Calculated properties

With DFT-HSE06, we obtain for cadmium replacing cerium (CdCe) in fluorite cerium dioxide (remark: this charge state isn't settled) a distance from the Cd atom to its nearest neighbour, O (charge 0) of 2.16 Å, a displacement of the Cd atom from the lattice site (charge 0) of 0.38 Å, a distance from the Cd atom to its nearest neighbour, O (charge -2) of 2.46 Å and a displacement of the Cd atom from the lattice site (charge -2) of 0.00 Å.
Calculations on cadmium replacing magnesium (CdMg) in normal spinel magnesium aluminum oxide with DFT-r2SCAN yield a distance from the Cd atom to its nearest neighbour, O (charge +1) of 2.05 Å and a displacement of the Cd atom from the lattice site (charge +1) of 0.05 Å.